Calculated properties

At the LDA level, tetragonal SnTiPb2O6 (No. 107) shows a formation energy of -2.06 eV/atom.

According to GGA-PBEsol, YSc2Al (P4mm) has a formation energy of -0.20 eV/atom.

At the HSE level, cubic ordered Ba0.5Ca0.5Au (No. 225) (remark: doubtful: it includes the strain energy of another functional's geometry) shows a formation energy of -0.63 eV/atom.

According to r2SCAN+rVV10, tetragonal BiAu2BaSb (No. 129) (remark: doubtful: it includes the strain energy of another functional's geometry) has a formation energy of -0.65 eV/atom.

At the HSE level, monoclinic Sn3Al3Ir4 (No. 10) shows a formation energy of -0.59 eV/atom.

At the BEEF-vdW level, rhombohedral NiCo3Ir (No. 160) (remark: doubtful: it includes the strain energy of another functional's geometry) shows a formation energy of 0.09 eV/atom.

At the vdW-DF-cx level, Mg4ZnCdO6 (C2) (remark: doubtful: it includes the strain energy of another functional's geometry) shows a formation energy of -2.40 eV/atom.

According to PET-OMAD-S (machine-learned potential), trigonal In2Sc3Mg (No. 164) has a formation energy of -0.39 eV/atom.

According to HSE, trigonal potassium bismuth disulfide (KBiS2) (No. 164) has a formation energy of -0.78 eV/atom.

According to SevenNet-0 (machine-learned potential), Ir2Co3Ag (P3m1) has a formation energy of 0.19 eV/atom.

At the GGA-PBEsol level, orthorhombic GaInZn2Sr (No. 44) shows a formation energy of -0.33 eV/atom.

At the GGA-PBEsol level, rhombohedral nickel(III) fluoride (NiF3) (No. 148) shows a formation energy of -1.58 eV/atom.

According to HSE, orthorhombic CuPt6Co4Fe (No. 25) (remark: doubtful: the cell isn't fully relaxed) has a formation energy of -0.48 eV/atom.

At the SevenNet-0 (machine-learned potential) level, LuBiO4 (P21/c) shows a formation energy of -2.07 eV/atom.

According to SevenNet-0 (machine-learned potential), rhombohedral Ni5PtFe2 (No. 160) has a formation energy of 0.07 eV/atom.

At the SevenNet-l3i5 (machine-learned potential) level, orthorhombic Al5Cu2Co2Ru (No. 38) shows a formation energy of -0.52 eV/atom.

At the r²SCAN level, RuCo3 (P-6m2) (remark: doubtful: it includes the strain energy of another functional's geometry) shows a formation energy of 0.16 eV/atom.

According to PET-OMAD-S+D3(BJ) (machine-learned potential), orthorhombic ordered HgSe0.5Te0.5 (No. 31) has a formation energy of -0.08 eV/atom.

At the LAK level, monoclinic PdRb2SSe (No. 8) (remark: doubtful: it includes the strain energy of another functional's geometry) shows a formation energy of -1.08 eV/atom.

According to GGA-PBEsol, orthorhombic Ni4PtCo2 (No. 44) has a formation energy of -0.01 eV/atom.

According to r2SCAN-L, orthorhombic In2BiLaO6 (No. 31) (remark: doubtful: it includes the strain energy of another functional's geometry) has a formation energy of -2.14 eV/atom.

According to r²SCAN, hexagonal Al3PdSc3Si2 (No. 189) has a formation energy of -0.85 eV/atom.

According to r2SCAN+SOC, monoclinic SnPb4S4Se (No. 8) (remark: doubtful: it includes the strain energy of another functional's geometry) has a formation energy of -0.53 eV/atom.

According to N12, tetragonal AlPt7Ge2 (No. 139) (remark: doubtful: it includes the strain energy of another functional's geometry) has a formation energy of -0.52 eV/atom.

At the PET-OMat-S (machine-learned potential) level, trigonal MnTiBa2Se6 (No. 164) shows a formation energy of -1.30 eV/atom.

At the r²SCAN level, tetragonal SnRb2Br5Cl (No. 107) shows a formation energy of -1.56 eV/atom.

At the mBEEF level, monoclinic PtSeTe (No. 11) (remark: doubtful: it includes the strain energy of another functional's geometry) shows a formation energy of -0.41 eV/atom.

At the r²SCAN level, Zr4VN4 (I4/m) shows a formation energy of -1.66 eV/atom.

At the r²SCAN level, orthorhombic Ti2ZrSiO8 (No. 65) shows a formation energy of -3.22 eV/atom.

According to PET-OMAD-S (machine-learned potential), rhombohedral AuPd2Pt (No. 166) has a formation energy of -0.04 eV/atom.

According to GGA-PBEsol, monoclinic Pb6Se5Te (No. 12) has a formation energy of -0.50 eV/atom.

According to r²SCAN, monoclinic BiPd6Mg4Sb (No. 12) has a formation energy of -0.60 eV/atom.